Crystal, Symmetry, System, Functional, Remark, Result
monoclinic HfO2, P21/c, "In on Hf's site next to interstitial H, charge -1, spin 1/2, about C1 symmetry, nucleus: O with 4 Hf at 2.12 to 2.28 Å, 2.14 Å from the atom with the most spin", DD-PBE0 on HSE06 geometries, this charge is never the stable one, isotropic part of the ¹⁷O hyperfine tensor -2.84 MHz; uniaxial hyperfine constant b of the oxygen-17 nucleus (A∥ = a + 2b) -6.96 MHz; Voronoi spin population of the atom 0.087 electrons
α-Al2O3, "R-3c, #167", "Ru_Al, charge +2, spin 3/2, about C3 symmetry, nucleus: O with 4 Al at 1.85 to 2.00 Å, 3.48 Å from the atom with the most spin, mean of 3 alike", r2SCAN on HSE06 geometries, in a test radical the isotropic part was over 25% off the all-electron value, isotropic part of the ¹⁷O hyperfine tensor -0.86 MHz; uniaxial hyperfine constant b of the oxygen-17 nucleus (A∥ = a + 2b) -0.66 MHz
baddeleyite (ZrO2), -, "nearest-neighbor Vac_O–Y_Zr pair, charge 0, spin 1/2, on the O site with 3 Zr at a mean 2.09 Å, about C1 symmetry, nucleus: O with 3 Zr at 2.11 to 2.30 Å and 1 Y at 2.29 Å, 4.52 Å from the atom with the most spin", DD-PBE0 on HSE06 geometries, -, isotropic part of the ¹⁷O hyperfine tensor -5.05 MHz; uniaxial hyperfine constant b of the oxygen-17 nucleus (A∥ = a + 2b) -3.18 MHz; electric quadrupole interaction constant eQV_zz/h of O-17 1.50 MHz; Voronoi spin population of the atom 0.045 electrons